the reaction IrCp(CO)2* → IrCp(CO)* + CO* on Ir(111) precovered with 7.4 O per nm² (1.61 nm² cell) was studied in rev-vdW-DF2, where its iridium-carbon distance in the activated complex (bond being broken) equals 2.74 angstrom, its ν‡ (magnitude of the imaginary frequency, fixed slab) equals 6 cm⁻¹, its net Bader charge on the adsorbate in the activated complex equals 0.30 e and its change in forward activation energy on including zero-point energy equals 0.01 eV.

Within rev-vdW-DF2, the reaction IrCl(CO)3* → IrCl(CO)2* + CO* on Al/Ir-terminated IrAl(110) precovered with 5.9 CH3 per nm² (1.02 nm² cell) is found to have an iridium-carbon distance in the activated complex (bond being broken) of 3.18 angstrom, a ν‡ (magnitude of the imaginary frequency, fixed slab) of 30 cm⁻¹, a net Bader charge on the adsorbate in the activated complex of -1.10 e and a change in forward activation energy on including zero-point energy of 0.00 eV.